Computed values

PBEsol on r²SCAN+rVV10 geometries predicts that a short-circuited Mo(110)/Hf0.5Zr0.5O2(001)/Mo(110) capacitor with a polar Pca2_1 film (8 cation planes thick, ordered alloy, bcc Mo strained to fit the film, abrupt single-domain model, polarization counted from cubic fluorite, with La in place of all the outermost cations and 1/2 O removed for each outermost cation at its top interface, polarized away from the top interface) (remark: the same calculation in HSE06 missed its lab check) has an electron barrier (interface that the polarization points away from) of 1.98 eV, an electron barrier (interface that the polarization points toward) of 1.20 eV, a hole barrier (interface that the polarization points away from) of 2.05 eV and a hole barrier (interface that the polarization points toward) of 2.83 eV.
TASK on r²SCAN+rVV10 geometries predicts that a shorted PbTiO3-based FeCAP (P4mm phase, (001) orientation) with Pt(001) electrodes (13 cation planes thick, ending in PbO, fcc Pt strained to fit the film, abrupt single-domain model) (remark: the same calculation in HSE06 missed its lab check) has an electron barrier (interface that the polarization points away from) of 1.56 eV, an electron barrier (interface that the polarization points toward) of 1.11 eV, a hole barrier (interface that the polarization points away from) of 0.99 eV and a hole barrier (interface that the polarization points toward) of 1.43 eV.
RPBE on r²SCAN+rVV10 geometries predicts that a shorted capacitor of wurtzite Al0.67Sc0.33N (0001) on Ti-ended TiN(111) and under Al(111) (8 cation planes thick, ordered alloy with zigzag chains of the rarer cation, rock-salt TiN and fcc Al strained to fit the film, abrupt single-domain model, polarized toward the top interface) (remark: the same calculation in HSE06 missed its lab check; the bottom electrode is strained by up to 5.6%) has an electron barrier (interface that the polarization points away from) of 0.54 eV, an electron barrier (interface that the polarization points toward) of 0.96 eV, a hole barrier (interface that the polarization points away from) of 2.44 eV and a hole barrier (interface that the polarization points toward) of 2.01 eV.
RPBE on r²SCAN+rVV10 geometries predicts that a (100) slab of the tetragonal P42/nmc polymorph of ZrO2 between short-circuited Mo(110) capacitor plates (8 cation planes thick, clamped to the polar phase's lattice, pseudocubic indices, fourfold axis in the plane along the polar phase's long axis, bcc Mo strained to fit the film, abrupt single-domain model) (remark: the same calculation in HSE06 missed its lab check) has an electron barrier (mean of both interfaces) of 0.72 eV and a hole barrier (mean of both interfaces) of 3.41 eV.
HSE06 band edges on the r²SCAN+rVV10 line-up gives the short-circuited TiN(111)/wz-Al0.67Sc0.33N(0001)/TiN(111) heterostructure with each electrode terminated by its Ti plane (8 cation planes thick, ordered alloy with zigzag chains of the rarer cation, rock-salt TiN strained to fit the film, abrupt single-domain model, with 1/3 N removed for each outermost cation at its top interface, polarized away from the top interface) (remark: this method missed its lab check; the electrode is strained by up to 5.6%) an electron barrier (interface that the polarization points away from) of 0.77 eV, an electron barrier (interface that the polarization points toward) of 2.15 eV, a hole barrier (interface that the polarization points away from) of 3.53 eV and a hole barrier (interface that the polarization points toward) of 2.15 eV.
TASK on r²SCAN+rVV10 geometries predicts that a shorted KNbO3-based FeCAP (P4mm phase, (001) orientation) with Au(001) electrodes (17 cation planes thick, ending in KO, fcc Au strained to fit the film, abrupt single-domain model) (remark: the same calculation in HSE06 missed its lab check; a band edge is near the Fermi level in r2SCAN+rVV10, so carriers may spill into the film) has an electron barrier (interface that the polarization points away from) of 2.23 eV, an electron barrier (interface that the polarization points toward) of 1.78 eV, a hole barrier (interface that the polarization points away from) of 0.21 eV and a hole barrier (interface that the polarization points toward) of 0.66 eV.
LDA on r²SCAN+rVV10 geometries predicts that a shorted capacitor of polar (Pca21) Hf0.5Zr0.5O2 (001) between LaO-ended LaNiO3(001) electrodes (8 cation planes thick, ordered alloy, cubic perovskite LaNiO3 strained to fit the film, abrupt single-domain model, polarization counted from cubic fluorite) (remark: the same calculation in HSE06 missed its lab check; the electrode is strained by up to 6.2%; an electrode reconstructed) has an electron barrier (interface that the polarization points away from) of 2.68 eV, an electron barrier (interface that the polarization points toward) of 2.34 eV, a hole barrier (interface that the polarization points away from) of 1.28 eV and a hole barrier (interface that the polarization points toward) of 1.61 eV.
PBEsol with a finer k-mesh on r²SCAN+rVV10 geometries gives a ferroelectric Pca2_1 HfO2(001) film sandwiched between W-terminated WN(0001) electrodes under short-circuit conditions (8 cation planes thick, NiAs-type WN strained to fit the film, abrupt single-domain model, polarization counted from cubic fluorite) (remark: the same calculation in HSE06 missed its lab check; the electrode is strained by up to 6.7%) an electron barrier (interface that the polarization points away from) of 1.37 eV, an electron barrier (interface that the polarization points toward) of 1.78 eV, a hole barrier (interface that the polarization points away from) of 3.02 eV and a hole barrier (interface that the polarization points toward) of 2.62 eV.